{"formula": "tungsten silicide", "sg": "I4/mmm, #139", "case": "freestanding 1.14 nm thick membrane with (110) surface orientation, made, 5 atomic layers thick, top surface covered by an ordered hydrogen overlayer at 5.6 atoms nm⁻²", "xc": "DFT-r2SCAN", "remark": "not checked against measurements", "adsorption energy per H atom (against ½ H2, negative if bound, without zero-point energy) [eV]": -0.53}